## gaseous BH3(NH3), name: amminetrihydridoboron
binary-encounter-Bethe (BEB) theory on G0W0 levels//ωB97X-D3(BJ) results
remark: not checked against measurements
total electron-impact ionization cross section at 100 eV: 6.47 Å²
total electron-impact ionization cross section at 200 eV: 5.00 Å²
total electron-impact ionization cross section at 500 eV: 2.88 Å²
total electron-impact ionization cross section at 1000 eV: 1.73 Å²

## gaseous BF2(NH2), name: aminodifluoroborane
binary-encounter-Bethe (BEB) theory on G0W0 levels//ωB97X-D3(BJ) results
remark: not checked against measurements
total electron-impact ionization cross section at 100 eV: 6.28 Å²
total electron-impact ionization cross section at 200 eV: 5.56 Å²
total electron-impact ionization cross section at 500 eV: 3.58 Å²
total electron-impact ionization cross section at 1000 eV: 2.25 Å²

## gaseous V(NtBu)Cl3, name: (tert-butylimido)trichlorovanadium
binary-encounter-Bethe (BEB) theory on Hartree-Fock orbitals with an ωB97M-V threshold results
remark: not checked against measurements; its ionization threshold is unsure
total electron-impact ionization cross section at 100 eV: 22.9 Å²
total electron-impact ionization cross section at 200 eV: 18.4 Å²
total electron-impact ionization cross section at 500 eV: 10.8 Å²
total electron-impact ionization cross section at 1000 eV: 6.58 Å²

## gaseous MoF4(OH), name: tetrafluoro(hydroxo)molybdenum
binary-encounter-Bethe (BEB) theory on G0W0 levels//ωB97X-D3(BJ) results
remark: not checked against measurements
total electron-impact ionization cross section at 100 eV: 10.8 Å²
total electron-impact ionization cross section at 200 eV: 9.84 Å²
total electron-impact ionization cross section at 500 eV: 6.48 Å²
total electron-impact ionization cross section at 1000 eV: 4.12 Å²